Relaxed structures from a DFT study of randomly placed Si atoms on Ca sites in CaSi (Cmcm); 6.2 per 100 lattice sites, or 12% of the Ca sites

They can include metastable forms, forms that only their symmetry keeps from distorting, and reference structures, such as a clean host or a free molecule. Many lattices were held, and may come from another functional. Learned potentials proposed many of the starting structures, and made any amorphous part.

A periodic cell (84 Ca and 108 Si atoms), relaxed in PBEsol with the lattice free:
192
Lattice="-4.5186 -10.3275 -11.1978 -4.5086 -10.7966 11.621 -15.798 5.2809 -0.1132" pbc="T T T"
Si -17.946 -5.799 -10.457
Ca -9.019 -9.041 -10.191
Si -11.485 -9.74 -8.53
Ca -20.219 -6.591 -8.485
Ca -11.384 -6.536 -8.521
Si -8.17 -11.65 -8.372
Si -6.626 -9.609 -8.377
Si -17.993 -4.366 -8.439
Si -13.63 -4.43 -8.411
Ca -15.852 -6.644 -8.299
Ca -9.061 -9.092 -6.653
Si -11.308 -11.154 -6.572
Ca -6.818 -14.14 -6.453
Si -6.592 -11.146 -6.479
Ca -13.576 -8.972 -6.517
Si -13.601 -5.883 -6.486
Si -9.063 -5.911 -6.505
Si -18.034 -5.809 -6.484
Ca -11.356 -3.602 -6.463
Si -15.729 -11.339 -6.404
Ca -4.458 -8.887 -6.413
Si -4.517 -5.801 -6.43
Ca -15.711 -3.508 -6.356
Ca -18.044 -9.059 -6.341
Ca -13.526 -12.015 -4.663
Ca -9.025 -11.904 -4.671
Si -11.3 -9.735 -4.638
Si -15.707 -9.56 -4.563
Si -6.81 -9.636 -4.594
Ca -20.328 -6.622 -4.628
Ca -11.257 -6.645 -4.62
Si -18.089 -4.369 -4.556
Si -9.027 -4.43 -4.574
Ca -18.083 -1.258 -4.624
Si -9.066 -14.982 -4.466
Si -17.351 -11.508 -4.52
Si -20.46 -9.669 -4.541
Ca -6.834 -6.632 -4.546
Ca -15.81 -6.464 -4.473
Si -13.399 -4.512 -4.513
Si -4.434 -4.322 -4.435
Si -13.976 -2.166 -3.845
Si -2.257 -3.14 -3.62
Si -11.806 -0.991 -3.393
Ca -15.803 -14.114 -2.86
Si -15.735 -0.646 -2.941
Si -15.616 -11.161 -2.768
Ca -18.111 -9.052 -2.757
Ca -13.409 1.564 -2.812
Si -11.284 -11.228 -2.745
Si -6.816 -11.165 -2.709
Ca -13.506 -9.011 -2.683
Ca -9.086 -8.954 -2.711
Si -18.161 -5.89 -2.702
Si -20.444 -11.065 -2.567
Si -13.451 -6.038 -2.642
Si -9.066 -5.869 -2.631
Si -4.652 -5.933 -2.646
Ca -11.227 -3.687 -2.59
Si -13.574 -16.442 -2.483
Si -9.029 -16.421 -2.495
Ca -20.306 -14.317 -2.466
Ca -11.29 -14.292 -2.503
Ca -6.839 -14.169 -2.539
Ca -4.584 -8.951 -2.546
Si -15.102 -4.08 -2.503
Ca -6.856 -3.622 -2.482
Si -10.661 -0.558 -1.292
Ca -15.85 3.684 -1.205
Ca -17.912 -1.426 -1.052
Si -6.775 0.857 -0.979
Ca -18.043 -11.961 -0.915
Si -15.866 -9.729 -0.85
Ca -15.806 -6.688 -0.898
Ca -13.611 -1.644 -0.946
Ca -4.456 -1.544 -0.921
Si -15.578 0.673 -0.916
Ca -13.552 -12.02 -0.837
Ca -9.077 -11.984 -0.828
Si -11.316 -9.832 -0.784
Si -6.971 -9.663 -0.806
Ca -20.391 -6.581 -0.803
Si -18.098 -4.485 -0.773
Si -4.329 -4.522 -0.759
Si -22.647 -15.006 -0.681
Ca -22.594 -11.926 -0.654
Ca -11.261 -6.746 -0.732
Ca -6.836 -6.653 -0.664
Si -13.385 -4.576 -0.705
Ca -11.316 -17.352 -0.577
Ca -15.801 -17.212 -0.554
Si -20.506 -9.64 -0.562
Si -9.036 -4.506 -0.6
Si -13.683 -15.012 -0.49
Si -8.971 -14.978 -0.484
Si -17.857 -14.927 -0.5
Si -9.174 -2.069 -0.134
Si -11.321 3.501 -0.032
Si -15.788 -13.75 0.176
Si -6.842 -13.712 0.504
Si -7.021 -0.86 0.655
Ca -9.307 1.338 0.755
Si -2.052 -0.788 0.922
Ca -13.368 1.425 0.916
Si -15.807 -11.349 0.963
Si -6.918 -11.313 0.996
Si -5.275 -9.274 1.01
Si -4.371 -6.248 0.989
Si -17.98 -6.038 1.034
Ca -15.747 -3.865 1.046
Si -11.371 -1.005 1.005
Si -15.724 -0.793 0.982
Si -11.319 -11.349 1.107
Ca -13.58 -9.165 1.1
Ca -18.047 -9.11 1.126
Si -13.564 -6.096 1.139
Si -6.059 -4.374 1.115
Ca -2.191 -3.773 1.082
Si -18.258 -16.627 1.191
Ca -20.327 -14.422 1.207
Si -20.225 -11.318 1.151
Ca -9.098 -9.084 1.15
Si -9.15 -6.019 1.234
Ca -11.327 -3.889 1.212
Ca -8.976 -19.649 1.335
Si -13.528 -16.641 1.331
Si -9.085 -16.596 1.315
Ca -11.333 -14.41 1.332
Ca -20.405 -6.761 2.738
Ca -9.055 -1.677 2.828
Ca -18.017 -1.619 2.815
Ca -6.695 -6.894 2.85
Si -4.33 -4.703 2.862
Si -11.326 0.539 2.905
Si -15.748 0.667 2.865
Ca -17.982 -12.193 2.981
Ca -13.656 -12.201 2.97
Ca -8.989 -12.186 2.951
Si -15.819 -9.946 2.996
Si -11.333 -9.934 3.04
Si -6.918 -9.86 2.994
Ca -15.825 -6.884 2.974
Si -17.993 -4.648 2.958
Ca -13.543 -1.631 2.991
Ca -22.557 -11.975 3.053
Si -20.269 -9.885 3.058
Ca -11.34 -6.827 3.11
Si -13.53 -4.639 3.102
Ca -11.291 -17.365 3.228
Si -9.082 -15.187 3.24
Si -9.261 -4.609 3.224
Si -13.573 -15.211 3.252
Si -11.381 -3.714 4.366
Ca -6.692 -3.903 4.64
Ca -4.531 -9.178 4.83
Si -18.071 -6.121 4.835
Si -4.517 -6.13 4.828
Si -15.869 -0.787 4.771
Si -15.788 -11.371 4.922
Si -11.329 -11.406 4.93
Si -6.782 -11.385 4.866
Ca -13.558 -9.225 4.943
Ca -9.049 -9.204 4.924
Si -13.644 -6.206 4.924
Si -8.88 -6.224 4.905
Ca -15.787 -3.847 4.932
Ca -6.786 -14.36 4.986
Si -20.37 -11.277 5.008
Ca -18.083 -9.262 5.007
Ca -11.294 -14.447 5.149
Ca -20.328 -6.842 6.666
Ca -11.266 -6.776 6.721
Si -18.081 -4.655 6.741
Ca -18.102 -1.548 6.673
Ca -9.042 -12.148 6.832
Si -15.789 -9.939 6.826
Si -11.3 -9.924 6.846
Si -6.775 -9.926 6.793
Ca -15.842 -6.877 6.849
Ca -6.72 -6.891 6.79
Si -13.638 -4.698 6.772
Si -8.903 -4.722 6.751
Ca -13.575 -12.137 6.97
Si -20.426 -9.788 6.978
Si -6.783 -11.511 8.626
Si -18.089 -6.138 8.634
Ca -4.554 -9.251 8.739
Si -13.428 -6.055 8.719
Si -11.252 -11.387 8.755
Ca -9.022 -9.26 8.768
Ca -13.594 -9.164 8.848
Si -6.775 -10.07 10.648

A periodic cell (84 Ca and 108 Si atoms), relaxed in PBEsol with the lattice free:
192
Lattice="0.0328 -0.0297 15.1526 15.8331 -5.3317 0.044 6.7476 15.8808 -0.0151" pbc="T T T"
Si 17.821 2.337 0.604
Ca 8.906 1.435 0.685
Si 4.95 4.511 0.715
Si 13.558 4.567 0.798
Ca 11.327 6.811 0.795
Ca 15.754 6.799 0.758
Ca 11.408 -3.835 0.936
Si 11.274 -0.775 0.939
Ca 13.56 1.478 0.886
Si 9.156 4.433 0.947
Si 18.129 4.734 0.865
Si 12.616 11.919 0.94
Si 6.808 -0.947 1.001
Si 15.561 -0.946 0.979
Ca 4.586 1.418 1.003
Ca 20.395 6.748 0.993
Si 11.095 9.79 0.972
Ca 8.921 12.034 1.002
Si 9.056 15.084 1.01
Si 6.734 9.814 1.072
Si 16.095 9.822 1.073
Si 20.426 9.78 1.067
Ca 15.972 -3.858 1.165
Si 6.927 7.333 1.618
Si 4.845 6.041 2.534
Ca 13.584 9.303 2.464
Ca 15.878 3.726 2.56
Si 9.023 6.094 2.703
Si 13.574 6.066 2.716
Ca 4.453 9.027 2.725
Ca 9.042 -1.539 2.841
Si 17.22 -1.349 2.848
Si 11.282 0.719 2.8
Si 15.707 0.667 2.784
Ca 6.902 3.767 2.758
Ca 11.371 3.786 2.762
Si 18.092 6.055 2.844
Si 11.089 11.328 2.845
Ca 13.496 -1.565 2.877
Si 6.789 0.605 2.887
Ca 9 9.094 2.922
Ca 18.148 9.073 2.946
Si 6.737 11.349 2.915
Si 15.934 11.304 2.913
Si 20.35 11.268 2.936
Ca 11.327 14.256 2.882
Si 2.374 0.551 3.012
Ca 6.818 14.385 2.957
Ca 18.166 1.267 4.269
Si 4.666 4.598 4.556
Si 13.624 4.597 4.624
Ca 6.808 6.864 4.634
Si 15.643 -0.818 4.721
Si 11.305 -0.712 4.75
Ca 9.11 1.522 4.718
Ca 13.578 1.509 4.69
Si 18.084 4.495 4.658
Si 9.089 4.604 4.665
Ca 11.34 6.818 4.693
Ca 15.811 6.783 4.657
Si 11.371 9.867 4.746
Ca 13.587 12.056 4.668
Ca 15.866 -3.78 4.771
Ca 20.351 6.737 4.797
Si 6.778 9.861 4.789
Si 15.823 9.86 4.824
Ca 9.023 12.066 4.813
Si 6.766 -0.806 4.907
Ca 4.573 1.395 4.885
Si 20.335 9.84 4.871
Ca 18.07 12.052 4.851
Si 9.145 15.016 4.977
Si 11.334 13.964 6.036
Si 15.919 0.729 6.548
Ca 2.324 3.828 6.461
Ca 15.896 3.77 6.529
Si 4.526 6.033 6.484
Si 11.385 0.803 6.632
Ca 6.755 3.804 6.553
Si 13.652 6.025 6.578
Si 18.1 5.957 6.6
Si 8.88 6.099 6.556
Ca 4.509 9.093 6.58
Si 11.37 11.504 6.554
Ca 9.176 -1.471 6.687
Ca 13.541 -1.475 6.695
Si 2.167 0.8 6.704
Si 6.981 0.774 6.709
Ca 11.337 4.018 6.657
Ca 9.146 9.11 6.749
Ca 13.513 9.124 6.723
Si 6.801 11.354 6.689
Ca 6.673 14.417 6.693
Si 13.508 -4.553 6.787
Ca 18.044 9.102 6.764
Si 15.774 11.326 6.763
Si 13.732 4.524 8.443
Si 4.513 4.59 8.434
Si 8.934 4.556 8.438
Si 15.91 -0.743 8.493
Ca 18.127 1.431 8.487
Ca 13.645 1.502 8.541
Ca 9.232 1.598 8.512
Si 18.111 4.52 8.539
Si 10.441 6.589 8.479
Ca 15.875 6.734 8.522
Ca 6.742 6.786 8.486
Si 6.789 9.835 8.525
Si 1.926 -0.638 8.568
Si 11.376 -0.633 8.596
Ca 4.602 0.289 8.588
Ca 20.342 6.737 8.572
Si 11.332 10.113 8.576
Ca 9.228 12.304 8.596
Ca 15.726 -3.79 8.651
Si 7.288 -0.586 8.661
Si 15.765 9.857 8.669
Si 20.245 9.886 8.701
Ca 13.444 12.321 8.71
Ca 11.249 -3.778 8.807
Ca 11.332 3.942 10.179
Si 13.632 5.971 10.336
Ca 13.626 -1.486 10.446
Ca 6.686 3.724 10.379
Ca 2.325 3.761 10.353
Si 4.473 6.006 10.412
Si 8.845 6.019 10.379
Si 18.119 6.007 10.44
Ca 9.129 9.045 10.363
Ca 4.524 9.082 10.434
Si 6.832 11.281 10.424
Si 2.235 0.737 10.471
Si 15.901 0.678 10.454
Si 11.328 0.911 10.523
Ca 15.908 3.742 10.494
Ca 13.45 8.992 10.476
Ca 6.749 14.368 10.48
Ca 9.207 -1.543 10.564
Si 13.518 -4.515 10.672
Si 7.138 0.763 10.661
Ca 18.012 9.153 10.654
Si 15.665 11.218 10.668
Si 11.338 11.327 10.693
Si 11.319 13.809 11.221
Si 9.207 1.897 11.603
Si 11.466 -3.106 11.944
Si 9.093 4.334 12.075
Si 6.654 -1.045 12.183
Si 13.515 4.476 12.172
Ca 11.219 6.666 12.18
Si 15.92 -0.851 12.331
Si 2.424 -0.828 12.274
Si 11.415 -0.726 12.276
Ca 4.625 1.421 12.336
Si 4.414 4.543 12.311
Ca 15.803 6.623 12.349
Ca 20.438 6.722 12.346
Si 6.806 9.769 12.309
Ca 13.762 1.506 12.428
Si 18.155 4.558 12.365
Ca 6.724 6.568 12.431
Si 20.472 9.778 12.426
Ca 8.989 12.029 12.362
Ca 15.923 -3.848 12.466
Ca 18.017 1.514 12.527
Si 11.327 9.634 12.522
Si 15.625 9.648 12.593
Ca 13.477 11.865 12.69
Si 13.498 8.406 13.696
Ca 11.257 3.628 14.018
Si 13.459 5.974 13.998
Ca 13.514 -1.692 14.136
Ca 9.12 -1.622 14.111
Si 8.918 5.732 14.132
Si 18.179 6.141 14.149
Si 6.7 0.33 14.174
Si 11.386 0.648 14.216
Si 4.436 6.014 14.193
Ca 18.179 9.155 14.21
Si 6.773 11.235 14.223
Ca 6.884 14.336 14.25
Si 15.83 0.487 14.313
Si 2.377 0.636 14.256
Ca 8.853 8.862 14.304
Ca 4.551 9.011 14.257
Si 11.015 11.237 14.289
Si 20.501 11.202 14.34
Ca 11.256 14.178 14.311
Si 15.933 2.894 14.422
Si 15.732 11.192 14.415
Ca 2.337 3.866 14.512
Si 7.142 4.092 14.73

A periodic cell (84 Ca and 108 Si atoms), relaxed in PBEsol with the lattice free:
192
Lattice="0.0154 10.6211 -11.4838 -0.0322 -10.5686 -11.4363 -17.9369 -0.0412 -0.0131" pbc="T T T"
Si -15.698 -0.731 -22.044
Si -6.753 -0.524 -22.029
Si -2.304 -0.823 -21.944
Ca -13.332 -1.598 -20.263
Ca -8.947 -1.578 -20.224
Si -11.23 0.634 -20.177
Ca -17.924 -1.501 -20.112
Ca -4.633 -1.502 -20.139
Si -15.7 0.716 -20.139
Si -2.297 0.729 -20.088
Si -6.752 0.817 -20.049
Ca -15.601 -3.829 -18.228
Ca -11.138 -3.812 -18.172
Ca -6.779 -3.771 -18.181
Ca -2.28 -3.776 -18.16
Si -11.181 -0.753 -18.16
Si -15.642 -0.733 -18.212
Si -2.299 -0.724 -18.171
Ca -17.942 1.443 -18.216
Ca -13.432 1.47 -18.237
Ca -9.005 1.496 -18.173
Si -6.791 -0.689 -18.147
Ca -4.544 1.498 -18.134
Si -13.4 -4.591 -16.295
Si -17.922 -4.517 -16.292
Si -4.519 -4.549 -16.253
Ca -17.923 -1.488 -16.29
Ca -13.419 -1.459 -16.269
Si -2.266 0.731 -16.253
Si -15.664 0.768 -16.277
Ca -2.229 3.797 -16.306
Ca -15.692 3.894 -16.251
Si -0.02 6.034 -16.284
Si -8.963 -4.533 -16.233
Ca -4.613 -1.522 -16.158
Si -11.229 0.774 -16.249
Si -6.793 0.778 -16.208
Ca -11.333 3.886 -16.17
Si -9 5.915 -16.233
Si -4.358 6.048 -16.219
Ca -8.947 -1.481 -16.117
Ca -6.746 3.91 -16.114
Si -13.433 -6.055 -14.382
Si -17.812 -6.03 -14.384
Si -9.05 -6.011 -14.382
Si -4.455 -5.989 -14.365
Ca -15.646 -3.807 -14.39
Ca -11.218 -3.766 -14.364
Si -15.665 -0.723 -14.369
Ca -17.933 1.428 -14.37
Si -0.061 4.506 -14.36
Ca -11.206 6.965 -14.44
Ca -2.234 -3.881 -14.275
Si -2.258 -0.758 -14.347
Si -11.245 -0.607 -14.255
Ca -4.511 1.465 -14.322
Ca -13.428 1.583 -14.26
Si -9.117 4.538 -14.337
Si -4.388 4.481 -14.33
Si -14.125 5.558 -14.338
Si -5.992 6.439 -14.312
Si -16.43 6.554 -14.334
Ca -2.223 6.776 -14.34
Si -6.817 -0.695 -14.153
Ca -9.02 1.564 -14.189
Si -6.784 -3.185 -13.336
Si -8.893 6.202 -12.717
Si -8.862 -4.405 -12.566
Si -4.68 -4.437 -12.557
Ca -8.81 9.081 -12.587
Ca -15.7 -6.805 -12.455
Ca -11.199 -6.742 -12.47
Ca -6.77 -6.641 -12.531
Si -1.558 -6.412 -12.484
Si -13.43 -4.576 -12.456
Si -17.842 -4.525 -12.461
Ca -17.93 -1.491 -12.455
Ca -15.695 3.823 -12.525
Si -4.31 6.009 -12.455
Ca -17.861 9.01 -12.525
Ca -4.669 8.975 -12.471
Ca -13.462 -1.464 -12.415
Ca -4.507 -1.444 -12.405
Si -15.699 0.729 -12.437
Si -2.217 0.713 -12.422
Ca -2.202 3.779 -12.41
Si -0.012 6.029 -12.425
Si -6.604 0.932 -12.326
Ca -6.855 4.129 -12.294
Si -12.847 8.978 -12.301
Ca -8.962 -1.267 -12.205
Si -11.195 0.851 -12.218
Si -11.848 3.298 -12.183
Si -13.104 6.342 -12.25
Si -10.867 5.484 -11.713
Si -11.028 9.76 -10.762
Ca -13.445 -9.286 -10.648
Ca -0.167 -9.044 -10.588
Si -17.865 -6.082 -10.551
Si -13.444 -6.077 -10.552
Si -8.95 -5.881 -10.56
Si -4.608 -5.924 -10.553
Ca -2.296 -3.915 -10.645
Si -13.545 4.467 -10.629
Ca -15.604 6.786 -10.633
Ca -8.971 -9.072 -10.522
Ca -4.488 -9.049 -10.535
Ca -15.688 -3.853 -10.525
Ca -11.179 -3.76 -10.524
Si -15.719 -0.78 -10.518
Si -2.235 -0.772 -10.504
Ca -17.923 1.411 -10.499
Ca -13.542 1.457 -10.457
Ca -4.419 1.529 -10.497
Si -17.904 4.475 -10.536
Si -4.537 4.571 -10.518
Ca -2.215 6.769 -10.521
Ca -6.783 -3.678 -10.425
Si -11.338 -0.725 -10.406
Si -6.624 -0.685 -10.422
Si -8.149 1.305 -10.404
Si -6.672 6.372 -10.031
Si -10.992 6.688 -9.655
Ca -10.867 3.615 -8.997
Si -8.83 5.937 -8.756
Ca -11.211 -6.785 -8.657
Ca -2.322 -6.752 -8.654
Si -13.23 5.9 -8.723
Si -17.857 6.006 -8.662
Ca -15.702 -6.837 -8.648
Ca -6.771 -6.733 -8.605
Si -13.442 -4.61 -8.632
Si -8.981 -4.503 -8.575
Si -4.553 -4.532 -8.575
Si -0.042 -4.549 -8.632
Ca -17.932 -1.551 -8.577
Ca -13.536 -1.593 -8.569
Si -2.197 0.696 -8.581
Si -6.437 0.806 -8.561
Ca -6.785 3.685 -8.612
Ca -15.674 3.752 -8.647
Ca -2.215 3.817 -8.629
Si -4.523 6.042 -8.623
Ca -4.445 -1.496 -8.532
Ca -8.989 -1.044 -8.47
Si -15.724 0.621 -8.544
Si -11.467 0.624 -8.443
Si -13.341 4.488 -6.779
Si -8.92 4.636 -6.756
Si -9.018 -6.068 -6.726
Si -0.028 -6.086 -6.742
Si -13.482 -6.042 -6.711
Si -4.568 -6.04 -6.671
Ca -15.744 -3.855 -6.726
Ca -2.247 -3.811 -6.695
Si -6.643 -0.666 -6.677
Ca -4.382 1.519 -6.653
Si -17.906 4.535 -6.739
Si -4.46 4.548 -6.721
Ca -11.111 -3.753 -6.628
Si -15.659 -0.829 -6.553
Si -2.209 -0.76 -6.636
Ca -13.551 1.441 -6.609
Ca -0.013 1.477 -6.636
Ca -6.832 -3.753 -6.547
Si -11.542 -0.857 -6.479
Si -8.8 0.336 -5.832
Si -13.632 -1.821 -5.311
Si -13.401 -4.3 -4.971
Ca -11.115 3.724 -4.92
Si -6.631 0.855 -4.784
Ca -15.643 3.787 -4.849
Ca -2.18 3.838 -4.774
Ca -6.73 3.911 -4.814
Ca -17.854 -1.626 -4.654
Ca -4.537 -1.56 -4.681
Si -11.347 0.693 -4.684
Si -2.25 0.689 -4.732
Si -15.81 0.757 -4.709
Si -9.903 -1.43 -4.618
Ca -8.946 1.408 -3.028
Si -2.246 -0.837 -2.869
Si -15.649 -0.73 -2.857
Si -6.682 -0.58 -2.891
Ca -13.499 1.338 -2.81
Ca -4.395 1.551 -2.81
Si -11.384 -0.738 -2.72
Ca -0.165 1.576 -2.748
Si -15.821 0.725 -0.975
Si -11.049 0.869 -1.003
Si -6.688 0.891 -1.005
Si -2.327 0.523 -0.934
